| formula | space group | case | method | remark | result |
|---|---|---|---|---|---|
| amorphous hydrogenated silicon-rich nitride (SiN:H) with 13 atomic percent hydrogen (simulation cell Si52N56H16) | - | reaction Si-N + H2 → Si-H + H-N of one molecule with one Si-N bond, at one 1.79 Å bond picked for a low product, with the attacked Si bonded to 3 N and 1 Si, and the leaving N to 3 Si at angles of 111° and 128° to the bond | r2SCAN on r2SCAN+rVV10 geometries | not checked against measurements; the glass is a bond-switching model | energy of the molecule beside the bond before it reacts (relative to the free gas and the empty glass) 0.28 eV |
| CHC* → CH* + C* on I-precovered Ru(0001) (5.9 I/nm²) | - | in-plane cell area 1.02 nm² | RPBE//rev-vdW-DF2 | not checked against measurements | reaction energy (each species adsorbed separately) -0.25 eV |
| the aqueous cleavage of the Si-O bond of SiF3-OAs(OH)2 (a cluster model of arsenic-doped oxide) by OH⁻ | - | 3 further explicit waters, etchant at 1 mol/L, associative path | ωB97M-V/SMD//B3LYP-D4 | this method missed its lab check; in ωB97M-V/SMD it lies below a neighboring minimum, so is no barrier from that side | Gibbs energy of the fourth transition state relative to the separated reactants (H transfer, 25 °C) -17.7 kJ/mol; Gibbs energy of the fifth transition state relative to the separated reactants (Si-O breaks and H transfer, 25 °C) -20.8 kJ/mol |
| amorphous In-Zn oxide (In:Zn = 1:3) | - | O atom (neighbours Zn at 2.04 Å (which has 4 O), In at 2.15 Å (5 O), In at 2.18 Å (5 O), In at 2.26 Å (6 O)), defect-free, quenched sample 4, 1 eV broadening, energy scale calibrated to ZnO's measured peak | r2SCAN with a full core hole | not checked against measurements; a learned potential made the glass | peak cross-section of the O K-edge absorption (1st of 3 peaks) 1.27 Mb; peak cross-section of the O K-edge absorption (2nd of 3 peaks) 0.74 Mb; peak cross-section of the O K-edge absorption (3rd of 3 peaks) 0.37 Mb |
| amorphous indium-zinc oxide (5:1 In:Zn) | - | O atom (bonded to 4 In; to 3 In without the defect; 2.20 Å from the defect) at an O vacancy holding one H (charge +1; as H on metal; the missing O was bonded to 4 In; nearest metals In at 2.2 Å, In at 2.3 Å, In at 2.5 Å, In at 2.7 Å and Zn at 2.9 Å) | r²SCAN | such values missed their lab check; a learned potential made the glass; the sign means little, as η is near 1 | quadrupole coupling C_Q of ¹⁷O -0.66 MHz; field-gradient asymmetry η 0.94 |
| AsGa | F-43m, no. 216 | (111) intrinsic stacking fault | LDA on r2SCAN geometries | - | step in an electron's potential energy across the fault (going towards the cation face) -0.008 eV |
| monoclinic HfO2 | P21/c | interstitial H, charge +1, C1 symmetry | PBEsol at r2SCAN's lattice | - | bond length H-O (at the defect) 0.999 Å; distance H···O (to the nearest acceptor that the defect's H faces) 1.857 Å |
| OH-terminated amorphous InGaZnO4 (6.9 OH/nm²) | - | reaction O-H* + O-MoO2Cl* → (O)2MoO2* + HCl (later ligand exchange; following O-H* + MoO2Cl2 → O-MoO2Cl* + HCl; the grafted Mo is bonded to one O and one OH of the surface), A = 1.16 nm² per surface cell | transition-state theory on r2SCAN+rVV10 | this method missed its lab check on barriers; one patch of a glass that a learned potential made; the products lie above the transition state | log10 of the rate constant of crossing the barrier in s⁻¹ (100 °C) 4.6; log10 of the rate constant of crossing the barrier in s⁻¹ (200 °C) 6.2; log10 of the rate constant of crossing the barrier in s⁻¹ (300 °C) 7.3; log10 of the rate constant of crossing the barrier in s⁻¹ (400 °C) 8.0 |
| amorphous Ga-Zn oxide (Ga:Zn = 2:1) | - | Ga atom (with a share of the trapped electrons; neighbours O at 1.91, 2.02 and 2.04 Å; nearest metal Zn at 2.63 Å; 1.41 Å from the defect) at an O vacancy holding one H (charge -1; as H on metal; the missing O was bonded to 2 Ga and 1 Zn; nearest metals Ga at 1.4 Å, Zn at 1.5 Å, Ga at 2.1 Å, Zn at 3.1 Å and Ga at 3.3 Å) | r²SCAN | a learned potential made the glass; metals trap two of the electrons, and in HSE06 such forms are almost never as stable as charge +1 | gain of s electrons in the atom's sphere (relative to the same atom without the defect) 0.14 |
| hafnium-doped wurtzite GaN (18.8% of the cation sites) with 6.25% compensating cation vacancies | - | unstressed, disorder represented by a single Ga36Hf9N48 quasirandom cell | r2SCAN+rVV10 | this method missed its lab check | optical permittivity perpendicular to c 5.70; optical permittivity along c 5.88 |
| a-SiO2 surface with OH coverage of 4.1 nm⁻² | - | etch step (*O)SiF3 + H2S(g) → *OH + SiF3(SH)(g) (H2S breaking the last Si-O back bond; once the site has reacted with 2 HF), initial coordination shell of the reacting Si: 3 F at 1.56, 1.57 and 1.57 Å plus 1 O at 1.60 Å, scissile bond 1.60 Å, supercell area 1.45 nm² | HSE06-D3(BJ)//r2SCAN+rVV10 | not checked against measurements; one patch of a glass that a learned potential made; one site of one small amorphous model; the surface is metastable, as it has a lower form | adsorption energy before reaction (negative if bound) -0.45 eV; reaction energy (from the separated reactants to the separated products) 0.87 eV; reaction energy (from the separated reactants to the separated products, at the best site found) 0.68 eV; reaction energy (from the separated reactants to the adsorbed products, before desorption) 0.36 eV |
| HfO2:Ba (Pca2₁, 3.12% cation-site substitution, 1.56% of O sites vacant for charge balance) | - | epitaxially strained to the (111) plane of the polar phase at -1% biaxial strain, in its own lowest-energy orientation, single Hf31BaO63 SQS | r2SCAN+rVV10 | - | volume per cation site 33.00 Å³; mean in-plane stress (positive if tensile) -4.3 GPa |
| adsorbed CO on 4H-SiC(0001):H with every surface Si site bearing one H | - | molecular adsorption, coverage 1.02 nm⁻² | r2SCAN+rVV10 | - | shortest nonbonded distance from adsorbate C to surface H 3.04 Å; largest change in C-O bond length on adsorption 0.000 Å |
| ZrO2 in the tetragonal P42/nmc structure with Sr replacing 9.38% of the cations, charge-balanced by vacancies on 4.69% of the O sites | - | unstressed, disorder represented by a single Zr29Sr3O61 quasirandom cell | LDA | not checked against measurements; the tetragonal cell is distorted, and is tetragonal only on average; the cell is held, and may deform if free; nearer to cubic than to tetragonal | mean optical permittivity 5.32 |
| wurtzite AlN co-doped with Zn (8.33% of cation sites) and Si (8.33% of cation sites) | - | (0001)-oriented film at -1% biaxial strain, single Al40Zn4Si4N48 special quasirandom structure, monodomain | r2SCAN+rVV10 | not checked against measurements | piezoelectric constant e33 1.22 C/m²; piezoelectric constant e31 -0.64 C/m²; piezoelectric constant e15 -0.38 C/m²; piezoelectric constant e31,f of a clamped film -0.97 C/m² |
| Al(CH3)F2 adsorbed on Rh(111) | - | - | r2SCAN+rVV10//rev-vdW-DF2 | the same calculation in rev-vdW-DF2 missed its lab check on binding energies; some starts fell apart, so it may be short-lived; the slab's lower magnetic state isn't used | harmonic free energy of adsorption at 10 Pa (200 °C) -0.35 eV; harmonic free energy of adsorption at 10 Pa (300 °C) -0.10 eV; harmonic free energy of adsorption at 10 Pa (400 °C) 0.15 eV |
| As substituting for one Si atom at a depth of 4.4 Å in Si-terminated tetragonal MoSi2(112) | - | - | r2SCAN+rVV10 on rescaled rev-vdW-DF2 geometries | the same calculation in rev-vdW-DF2 missed its lab check on pure metals | substitution energy (As taken from gaseous AsH3 minus 3/2 H2, Si returned to solid Si) 0.04 eV |
| solid Ga(C10H18NO2)2Cl (C10H18NO2 has SMILES CCOCCCN=C(C)C=C(C)[O-]) | - | molecular solid, P21/c, 4 f.u. per primitive cell | r2SCAN-D4//rev-vdW-DF2 | the same calculation in rev-vdW-DF2 missed its lab check on differences between like compounds | static sublimation energy (no vibrations) 165.4 kJ/mol; sublimation enthalpy at 298 K (estimated as the static energy minus 2RT) 160.5 kJ/mol; D4 dispersion part of the static sublimation energy 102.3 kJ/mol |
| amorphous HfO2 on an amorphous In3GaZn2O8 substrate | - | O vacancy (charge 0; 1.6 Å into the amorphous In3GaZn2O8 from the interface; nearest its centre are Zn at 1.9 Å, In at 2.2 Å and In at 2.2 Å) in a stack | PBEsol on HSE06 geometries | atoms' shifts narrowly missed their lab check; one small model of the interface | initial-state O 1s binding-energy shift caused by the defect (one atom 2.6 Å from the defect's centre, the higher in value of 2 sorts there) 0.56 eV; initial-state O 1s binding-energy shift caused by the defect (one atom 2.7 Å from the defect's centre, the lower in value of 2 sorts there) 0.08 eV; initial-state O 1s binding-energy shift caused by the defect (one atom 2.7 Å from the defect's centre, the higher in value of 2 sorts there) 0.40 eV; initial-state O 1s binding-energy shift caused by the defect (one atom 3.0 Å from the defect's centre, the lower in value of 2 sorts there) 0.23 eV; initial-state O 1s binding-energy shift caused by the defect (one atom 3.0 Å from the defect's centre, the higher in value of 2 sorts there) 0.31 eV; initial-state In 3d binding-energy shift caused by the defect (one atom 3.0 Å from the defect's centre) 0.09 eV |
| isolated F adatom on free-standing single-layer antimonene (β phase) | - | - | HSE06 | not checked against measurements | formation energy when neutral (from F2 gas) -2.00 eV |
| NF3 on the bare (101) surface of anatase TiO2 | - | coverage 0.86 per nm², reacted: split into NO (with O from the surface, unbound) and 3 × F (on Ti), 3 F-N bonds opened | r2SCAN+rVV10 | not checked against measurements; other products may be lower | reactive adsorption energy from the gas (negative if exothermic) -4.71 eV |
| CNH2* dissociation into NH2* and C* on Mo(110) | - | - | harmonic transition-state theory on optB88-vdW//rev-vdW-DF2 | the same calculation in rev-vdW-DF2 missed its lab check on barriers | log10 of the forward rate constant in s⁻¹ (200 °C) 3.2; log10 of the forward rate constant in s⁻¹ (300 °C) 5.0; log10 of the forward rate constant in s⁻¹ (400 °C) 6.3; log10 of the backward rate constant in s⁻¹ (300 °C, per site at unit coverages) -2.6 |
| the gas-phase reaction BMe2(NHtBu) → BMe2 + NHtBu | - | - | a collision-limit estimate on ωB97M(2)//PBE0-D3(BJ) | not checked against measurements | log10 of an upper bound on the high-pressure rate constant in s⁻¹ (200 °C) -39.7; log10 of an upper bound on the high-pressure rate constant in s⁻¹ (300 °C) -29.2; log10 of an upper bound on the high-pressure rate constant in s⁻¹ (400 °C) -21.8 |
| amorphous In-Ga-Zn oxide (In:Ga:Zn = 2:1:1) | - | In atom (with a share of the trapped electrons; neighbours O at 2.11, 2.18, 2.18 and 2.30 Å; nearest metal In at 2.89 Å; 2.71 Å from the defect) at interstitial H (charge -1; as a hydroxyl; nearest metals Ga at 2.4 Å, Ga at 2.7 Å, In at 2.7 Å, Ga at 2.8 Å and Ga at 3.1 Å) | r²SCAN | a learned potential made the glass; the structure isn't a minimum in HSE06; it may ionize in a larger cell; metals trap two of the electrons, and in HSE06 such forms are almost never as stable as charge +1 | gain of s electrons in the atom's sphere (relative to the same atom without the defect) 0.14 |